Calculated properties

surface-fluorinated α-Al2O3(0001), 10.2 F nm⁻², top Al atom (originally bonded to 3 F and 3 O) carrying 2 acnac (the surface has 2 F fewer; acnac = 4-iminopent-2-en-2-olate), with surface reconstruction, 1.37 nm² surface cell
functional: r²SCAN+rVV10
remark: the surface has many rebuilt forms, and lower ones may exist
Bader charge on Al: 2.61 e
total ligand charge by Bader partitioning: -1.65 e
outward relaxation of the Al atom: 0.00 Å
length of the shortest bond between Al and a surface atom: 1.73 Å
remaining back-bond count of the Al atom to the surface: 4

α-AlF3(01-12) at the hexacoordinated surface site, top Al atom (originally bonded to 6 F) carrying 2 HCOO (the surface has 2 F fewer), in-plane supercell area: 1.92 nm2
functional: r²SCAN+rVV10
remark: a state may be metastable
Bader charge on Al: 2.65 e
total ligand charge by Bader partitioning: -1.68 e
outward relaxation of the Al atom: -0.08 Å
length of the shortest bond between Al and a surface atom: 1.77 Å
remaining back-bond count of the Al atom to the surface: 4